Calculated properties

Calculations on NaLuTe2 (R-3m) with r2SCAN+SOC yield a r2SCAN gap with SOC of 1.24 eV.